Calculated properties

Within r2SCAN, an H atom (neighbours Zn at 1.63 Å (which has 3 O), Zn at 2.13 Å (3 O), In at 2.16 Å (5 O); nearest O at 2.63 and 2.78 Å) at an O vacancy holding one H (charge 0; as H on metal; the missing O was bonded to 1 In, 1 Ga and 2 Zn; nearest metals Zn at 1.7 Å, In at 2.1 Å, Ga at 2.3 Å, Zn at 2.4 Å and In at 3.4 Å) in amorphous InGaZnO$_{4}$ quenched at 270 K/ps (remark: not checked against measurements; a learned potential made the glass; it may ionize in a larger cell; this form is never the stable one in HSE06) is found to have a ¹H isotropic hyperfine parameter a of 138 MHz, a principal value of A(¹H) with the smallest magnitude of 132 MHz, an A$_{mid}$(¹H) (hyperfine principal value of intermediate magnitude) of 134 MHz and a largest-magnitude principal value of the ¹H hyperfine tensor of 149 MHz.